double perovskite LiSr2ReO6 (space group I4/m) / DFT-HSE06 / calculated lowest direct bandgap: 3.30 eV / calculated Eg^SOC: 3.27 eV / calculated direct band gap with SOC: 3.28 eV
Zr2Nb (space group C2/m) / DFT-r2SCAN / elastic constant C46: 1.9 GPa
monoclinic Sc4In5Al2 (space group P2/m) / DFT-r2SCAN / slope of ln(magnetic moment) vs. ln(volume): -0.57 / bulk modulus under hydrostatic loading: 73.8 GPa
C16H30N2O4 (space group C2) / r²SCAN+rVV10 / density of states effective mass for electrons: 1.7 mₑ / conduction-band effective DOS at 300 K: 5.5e+19 per cm³ / energy separation to the next conduction band: 0.34 eV / hole eff. mass: 21 mₑ / hole density-of-states effective mass: 12 mₑ / valence band effective density of states Nv at 300 K: 1e+21 per cm³
triclinic CsWH2F8 (space group P-1) / r²SCAN+U shifted to the HSE06 gap / n(589 nm) at 46° from the b axis: 1.47 / refractive index n for 589 nm light polarised at 29° to the c axis: 1.49 / RI at 589 nm (vibration direction 37° from a): 1.51
cubic Rb2NaPBr6 (space group Fm-3m) / r²SCAN+rVV10 / average electron effective mass: 0.42 mₑ
triclinic LaAg(SO4)2 (space group P-1) / GW (G0W0@r²SCAN) / calculated band gap: 7.26 eV
monoclinic Li3SbO4 (space group P2/c) / DFT-r2SCAN / enthalpy of formation: -2.02 eV per atom
monoclinic LaBi3Fe4O12 (space group Pm) / r²SCAN+U / net spin moment: 0.00 Bohr magnetons per atom
C6H12CoN8O8 (space group P-1) / r²SCAN+rVV10 / effective electron mass along a direction 13° from [010]: 36 mₑ
Cs3KSb2O5 (space group Cm) / r²SCAN+rVV10 / enthalpy of formation: -1.69 eV per atom
triclinic C8H12NNaO10 (space group P-1) / r²SCAN+rVV10 / calculated band gap: 2.72 eV
orthorhombic Rh2Ge (space group Pnma) / DFT-r2SCAN / average Bader volume per Rh atom: 15.0 Å^3 / average Bader volume per Ge atom: 11.7 Å^3
KPb2 (space group P63/mmc) / DFT-r2SCAN / per-atom electron population of the occupied K(3p) states: 6.0 / centre of gravity of the occupied K 3p states with respect to the Fermi energy: -15.27 eV / per-atom electron population of the occupied Pb(6s) states: 1.8 / centre of gravity of the occupied Pb 6s states with respect to the Fermi energy: -8.19 eV / per-atom electron population of the occupied Pb(6p) states: 2.5 / centre of gravity of the occupied Pb 6p states with respect to the Fermi energy: -1.96 eV
monoclinic Ba2Ir2In3Sn (space group Cm), 119Sn Mössbauer spectroscopy / DFT-r2SCAN / isomer shift (IS) at the Sn site relative to CaSnO3 or SnO2: 1.84 mm/s / tin quadrupole splitting Δ: -0.91 mm/s / Vzz at the Sn nucleus: 10.7 ×10²¹ V/m² / (Vxx − Vyy)/Vzz at the Sn site: 0.38
CoSiO3 (space group Pbca) / r²SCAN+U / per-atom electron population of the occupied Co(3d) states: 7.2 / band center ε_3d − E_VBM of occupied Co states: -2.51 eV / per-atom electron population of the occupied Si(3p) states: 0.9 / band center ε_3p − E_VBM of occupied Si states: -5.67 eV / per-atom electron population of the occupied O(2p) states: 5.2 / band center ε_2p − E_VBM of occupied O states: -3.95 eV